Calculated properties

compound & space group & system & functional & remark & result \\
\hline
Cu$_{2}$TeI$_{6}$ & R$\bar{3}$, No. 148 & - & vdW-DF2 & - & heat of formation -0.44 eV atom⁻¹ \\
SrCaAu$_{2}$Zn & Imm2, No. 44 & uniaxial ε_[001] = +2%, ε$_{⊥}$ = 0 & r2SCAN+SOC & - & density of states within about 0.2 eV of the Fermi energy 0.430 states/eV per atom; energy difference ΔE with respect to the unstrained lattice 2.401 meV per atom; uniaxial tensile stress (negative in compression) 1.540 GPa \\
LiBSnO4 & I-4 & - & optPBE-vdW & - & compression modulus 81 GPa \\
Ir$_{2}$InPb & P4/mmm, No. 123 & - & HSE06 hybrid DFT & - & heat of formation 0.14 eV atom⁻¹ \\
Sr$_{2}$Cu$_{3}$Sn & R$\bar{3}$m, No. 166 & - & GGA-PBEsol & without LO-TO splitting & top zone-centre optical mode 169 cm⁻¹ \\
InAgSSe & R$\bar{3}$m, No. 166 & - & HSE06 hybrid DFT & - & average electron effective mass 0.16 m₀ \\
In$_{2}$Se & P$\bar{3}$m1, No. 164 & biaxial ε$_{∥}$ = -1.5%, (11$\bar{2}$0) plane & DFT-LDA & - & min. optical phonon freq. at Γ (imag. as negative) 90.59 cm⁻¹ \\
Ba$_{2}$SrCd$_{2}$ & P$\bar{3}$m1, No. 164 & same cell size and shape as Ba$_{2}$SrIn$_{2}$ & GGA-PBEsol & - & out-of-plane (c-axis) ρλ product 17.18 10⁻¹⁶ Ω m² \\